## orthorhombic TaCu₃Te₂Se₂ (Cmm2)
r2SCAN + SOC results
intrinsic S at T = 900 K (DOS scattering model): 631 μV/K

## tetragonal CdAg₂O₄ (I4₁/amd)
r2SCAN + SOC results
remark: The undoped crystal's own electrons and holes change the coefficient by 10 μV/K or more up to 10¹⁸ per cm³ at 600 K and up to 10²⁰ at 900 K, and the second set's often at heavier doping and lower temperature too. Those values, of which some even have their sign reversed, hang on the gap, and on giving electrons and holes the same relaxation time. r2SCAN usually makes a gap too narrow. HSE06 gives these bands a gap of 1.99 eV
intrinsic S at T = 600 K (DOS scattering model): -607 μV/K
intrinsic S at T = 900 K (DOS scattering model): -427 μV/K

## half-Heusler BiNiHo
HSE06 results
intrinsic S at T = 300 K (DOS scattering model): 461 μV/K
intrinsic S at T = 600 K (DOS scattering model): 247 μV/K
intrinsic S at T = 900 K (DOS scattering model): 172 μV/K

## orthorhombic CuYCaSe₂S (Cmcm)
HSE06 + SOC results
intrinsic S at T = 900 K (DOS scattering model): -585 μV/K